{"formula": "Ru", "sg": "No. 194", "case": "Br interstitial (Brᵢ), most favorable position, Br 4-fold coordinated by Ru, with respect to Br in gaseous Br₂", "xc": "r2SCAN", "remark": "not checked against measurements; the small cell strains the interstitial, raising its energy", "solution energy without ZPE correction [eV]": 9.48, "heat of solution with zero-point correction [eV]": 9.54}
{"formula": "fluorine at the sigma-3 (110) CSL twist boundary of body-centred cubic Mo", "case": "areal solute density 1/0.84 nm⁻²", "xc": "r2SCAN", "remark": "only its sign was checked against measurements", "ΔW_sep per solute atom (Rice-Wang), solute at the most stable site of either fracture surface, negative for embrittlement [eV]": -4.44, "change in the Griffith work of interfacial separation due to the solute (most stable site on either fracture surface) [J m-2]": -0.84}
{"formula": "parallel bilayer of WSi2N4 on MoSi2N4 in AbBcBbA CaAbAaC stacking", "case": "bottom-up stacking notation, uppercase anions, strained into a commensurate 1×1 cell", "xc": "r2SCAN+rVV10", "remark": "not checked against measurements", "zone-center VBM energy with the top-side vacuum level set to zero [eV]": -5.225, "layer 1 character of the valence-band maximum (bottom layer = 1) [%]": 2, "layer 2 character of the valence-band maximum (bottom layer = 1) [%]": 98, "K-valley conduction band edge E_c relative to the vacuum level on the upper side [eV]": -3.700, "contribution of layer 1 from the bottom to the conduction band minimum [%]": 100, "contribution of layer 2 from the bottom to the conduction band minimum [%]": 0.00}
{"formula": "zinc-blende GaAs", "sg": "F-43m", "case": "interstitial N, charge +1, atom: N with 1 Ga at 1.87 Å and 2 As at 1.90 Å, part of the defect", "xc": "HSE06 ΔSCF on r2SCAN geometries", "remark": "such values missed their lab check; one k-point can split like atoms by about 0.3 eV", "N 1s core-level binding energy shift relative to substitutional N on the As site in charge state 0 [eV]": -0.20}
{"formula": "amorphous InGaZnO4", "case": "O atom (bonded to 2 Ga and 1 Zn; 3.41 Å from the defect) at an O vacancy holding one H (charge -1; as H on metal; the missing O was bonded to 3 In and 1 Zn; nearest metals Zn at 1.5 Å, Zn at 1.7 Å, Zn at 1.8 Å, Zn at 2.4 Å and Zn at 3.2 Å)", "xc": "r2SCAN", "remark": "not checked against measurements; a learned potential made the glass; metals trap two of the electrons, and in HSE06 such forms are almost never as stable as charge +1; includes a lasting rearrangement of the glass; without the cell's charged background, about 0.2 eV higher per unit of positive charge; with the core hole its sign may differ", "initial-state oxygen 1s core-electron binding energy minus its mean value in the film without defects [eV]": -0.53, "initial-state O 1s core-level binding energy shift relative to the same atom in the defect-free structure [eV]": 0.06}
{"formula": "Al₂Pt", "sg": "No. 225", "case": "cubic fluorite phase, [100] tensile loading, zero lateral and shear stresses", "xc": "PBEsol", "remark": "not checked against measurements; in r2SCAN an instability sets in before the peak", "engineering strain corresponding to the ideal tensile strength [%]": 55}
{"formula": "alpha-quartz SiO2", "sg": "P3221", "case": "Cu on Si's site, net spin 4 μB at charge +1 and 3 μB at charge 0", "xc": "DD-r2SCAN", "remark": "the same atoms are lower as another defect; the carrier changes its orbital on the way; from an extrapolated curve; such barriers missed their lab check, and real ones can be far lower", "classical hole capture barrier at charge 0 from the configuration coordinate diagram [eV]": 0.34}
{"formula": "amorphous In-Ga oxide (In:Ga = 3:1)", "case": "In atom (neighbours O at 2.10, 2.11, 2.17, 2.19 and 2.44 Å; nearest metal In at 3.23 Å; 3.72 Å from the defect) at an O vacancy (charge +1; the missing O was bonded to 4 In; nearest metals In at 2.0 Å, In at 2.2 Å, In at 2.3 Å, In at 3.0 Å and Ga at 3.2 Å)", "xc": "r2SCAN", "remark": "not checked against measurements; a learned potential made the glass; it may ionize in a larger cell; this method's Ga and In couplings were 30 to 70% too small in two measured radicals; the isotropic part lacks core polarization; this form is never the stable one in HSE06", "a_iso(¹¹⁵In) [MHz]": 179, "¹¹⁵In A-tensor principal value (smallest by absolute value) [MHz]": 178, "second-strongest principal hyperfine coupling to the indium-115 nucleus [MHz]": 178, "A_max(¹¹⁵In) (hyperfine principal value of largest magnitude) [MHz]": 181}